DFT results

r2SCAN+rVV10 run on BCl3 adsorbed on amorphous SiO2 with 4.1 F per nm², coverage 0.69 per nm², intact (remark: one small patch, and a learned potential made the glass; the surface is metastable, as it has a lower form; at best metastable, as a reacted form is lower in r2SCAN+rVV10) finished: closest nonbonded contact between adsorbate Cl and surface O = 3.22 Å, largest-magnitude change in B-Cl bond length on adsorption (signed) = 0.002 Å
r2SCAN+rVV10 run on Cl2 adsorbed on the Ru(0001)(2×2)-O surface with O in hcp hollows at 1/4 ML, intact molecule, surface coverage 0.99 nm^-2 (remark: a lower site may have been missed; at best metastable, as a reacted form is lower in r2SCAN+rVV10) finished: closest nonbonded contact between adsorbate Cl and surface O = 2.57 Å, maximum adsorption-induced Cl–Cl bond length change = 0.020 Å